Computed values

[GGA-PBEsol] InGa3N4 [P3m1]: electron effective mass m* = 0.11 m₀
[LDA] Al2SbI [P-6m2]: enthalpy of formation = 0.07 eV/atom